[DFT-r2SCAN] Y2NiRh3Ga4 (P-4m2): states at the Fermi level = 0.46 per eV per atom
[DFT-r2SCAN] rhombohedral Ba2Pd5Zn12 (R-3m): states at the Fermi level = 0.41 per eV per atom
[DFT-r2SCAN] BaRh2SnAs (I4mm): states at the Fermi level = 0.43 per eV per atom
[DFT-r2SCAN] TiPd6Al (P4/mmm): states at the Fermi level = 0.40 per eV per atom
[DFT-r2SCAN] BaIr2Al3 (Cmcm): states at the Fermi level = 0.45 per eV per atom
[DFT-r2SCAN] hexagonal Ca6RhAg2 (P-62m): states at the Fermi level = 0.45 per eV per atom
[DFT-r2SCAN] monoclinic Fe4NiIr (P2_1/m): states at the Fermi level = 0.67 per eV per atom
[DFT-r2SCAN] orthorhombic TiCrP (Pnma): states at the Fermi level = 0.27 per eV per atom
[DFT-r2SCAN] orthorhombic AgPdSnS4 (Imma): states at the Fermi level = 0.26 per eV per atom
[DFT-r2SCAN] beta-MoB: states at the Fermi level = 0.43 per eV per atom
[DFT-r2SCAN] Sr8In2Ga (C2/m): states at the Fermi level = 0.28 per eV per atom
[DFT-r2SCAN] Ru2NbAl (P4/mmm): states at the Fermi level = 0.13 per eV per atom
[DFT-r2SCAN] tetragonal BaMgIrZn2 (P4/mmm): states at the Fermi level = 0.53 per eV per atom
[DFT-r2SCAN] tetragonal Ti8CoAg3 (P4/mmm): states at the Fermi level = 0.53 per eV per atom
[DFT-r2SCAN] rhombohedral Ti2GaC (R-3m): states at the Fermi level = 0.31 per eV per atom
[DFT-r2SCAN] monoclinic Pd2Ag4Au3 (C2/m): states at the Fermi level = 0.27 per eV per atom